Pd6BaSi4 (space group P-6m2), neutral vacant silicon site (Va(Si)) (8-fold site), calculated in a cell of 33 atoms
functional: r2SCAN+D3(BJ)+SOC
density of states within about 0.4 eV of the Fermi energy: 0.382 states/eV per atom

HgZn2Co3Zr3 (space group Amm2)
functional: WC
density of states within about 0.4 eV of the Fermi energy: 0.820 states/eV per atom
spin polarisation in the vicinity of the Fermi level: -2.01 %
highest spin magnetic moment among all atomic sites: 0.327 Bohr magnetons

Co7Ag5Cu2 (space group P3m1), Cd substituting for Cu (site 2 of 2), 16.7% Cd
functional: DFT (PBEsol)
density of states within about 0.4 eV of the Fermi energy: 0.753 states/eV per atom
spin polarisation in the vicinity of the Fermi level: -56.63 %
net spin magnetic moment per cell: 35.11 Bohr magnetons
highest spin magnetic moment among all atomic sites: 1.770 Bohr magnetons

Mg2Si (space group P4/nmm), neutral Si vacancy, 24-atom cell
functional: hybrid DFT (HSE06)
remark: doubtful
density of states within about 0.4 eV of the Fermi energy: 0.185 states/eV per atom

Hf2SiAsTe2, nanosheet
functional: TM
remark: doubtful
density of states within about 0.4 eV of the Fermi energy: 0.253 states/eV per atom

Mo6Ta5Zr (space group C2/m), neutral zirconium on the molybdenum site (Zr(Mo)) (14-fold site), calculated in a cell of 24 atoms
functional: DFT (r2SCAN)
density of states within about 0.4 eV of the Fermi energy: 0.895 states/eV per atom

Pt6Ga8Ge (space group R-3), Ni substituting for Pt, 1 in 12
functional: DFT (PBEsol)
density of states within about 0.4 eV of the Fermi energy: 0.224 states/eV per atom

Hf4SiC2 (space group Cmcm)
functional: vdW-DF3-opt2
density of states within about 0.4 eV of the Fermi energy: 0.411 states/eV per atom

Tl2CuAgCl6 (space group I4/mmm)
functional: DFT (r2SCAN)
density of states within about 0.4 eV of the Fermi energy: 0.216 states/eV per atom

Al3Ag4 (space group R3), neutral aluminum on the silver site (Al(Ag)) (site 1 of 2), calculated in a cell of 28 atoms
functional: DFT (PBEsol)
density of states within about 0.4 eV of the Fermi energy: 0.327 states/eV per atom

CuAl2-type iron digermanide, zirconium substitutional on iron (Zr(Fe)), 1 of 8 replaced
functional: DFT (PBEsol)
density of states within about 0.4 eV of the Fermi energy: 0.567 states/eV per atom
spin polarisation in the vicinity of the Fermi level: -28.56 %
highest spin magnetic moment among all atomic sites: 1.775 Bohr magnetons

AlSbSe4 (space group C2/m), neutral Al vacancy, 36-atom cell
functional: r2SCAN+D3(BJ)-ATM
density of states within about 0.4 eV of the Fermi energy: 0.274 states/eV per atom

In5PdCa (space group P4/mmm), neutral vacant calcium site (Va(Ca)), calculated in a cell of 28 atoms
functional: DFT (r2SCAN)
remark: doubtful
density of states within about 0.4 eV of the Fermi energy: 0.347 states/eV per atom

Ag2Mg3Sr2 (space group C2/m), zinc substitutional on magnesium (Zn(Mg)) (next to 4 Ag and 2 Mg), 1 of 12 replaced
functional: DFT (PBEsol)
density of states within about 0.4 eV of the Fermi energy: 0.540 states/eV per atom

AlCu7Y2 (space group P-4m2)
functional: DFT (r2SCAN)
density of states within about 0.4 eV of the Fermi energy: 0.493 states/eV per atom

AlB3As4 (space group R3m), silicon substitutional on arsenic (Si(As)) (site 4 of 4), 1 of 16 replaced
functional: DFT (PBEsol)
density of states within about 0.4 eV of the Fermi energy: 0.064 states/eV per atom

TiTa2Mo5 (space group I4/mmm), neutral Mo vacancy (next to 8 Mo), 32-atom cell
functional: HISS
density of states within about 0.4 eV of the Fermi energy: 0.685 states/eV per atom

TaNbMo2P4 (space group P3m1), Cl substituting for P (site 3 of 8), 12.5% Cl
functional: hybrid DFT (HSE06)
density of states within about 0.4 eV of the Fermi energy: 0.338 states/eV per atom

NbRh3 (space group Pm-3m), Ca substituting for Nb, 12.5% Ca
functional: DFT (PBEsol)
density of states within about 0.4 eV of the Fermi energy: 0.692 states/eV per atom

Sn6Cu3Au2Co (space group P3m1)
functional: DFT (r2SCAN)
density of states within about 0.4 eV of the Fermi energy: 0.412 states/eV per atom

Ni5Nb (space group F-43m), vanadium substitutional on niobium, 1 of 4 replaced
functional: SG4
density of states within about 0.4 eV of the Fermi energy: 1.019 states/eV per atom

Sr2CuO3 (space group Immm)
functional: MS-PBEl
density of states within about 0.4 eV of the Fermi energy: 0.123 states/eV per atom

BaSi2 (barium silicide) (space group P6/mmm)
functional: DFT (PBEsol)
density of states within about 0.4 eV of the Fermi energy: 0.531 states/eV per atom

L12 Rh3V, silicon substitutional on rhodium (Si(Rh)), 1 of 24 replaced
functional: DFT (r2SCAN)
density of states within about 0.4 eV of the Fermi energy: 0.707 states/eV per atom